[r2SCAN] ScTaN2 (space group P63/mmc), (11-20) surface, 7.6 Å film: avg. NN distance rNN = 2.096 Å, separation of the film's two opposite outermost atomic planes = 6.247 Å, smallest interatomic separation = 1.959 Å
[PBEsol] AuPt(101) surface (space group P4/nmm), 10.6 Å thick film: avg. NN distance rNN = 2.717 Å, separation of the film's two opposite outermost atomic planes = 9.897 Å, smallest interatomic separation = 2.631 Å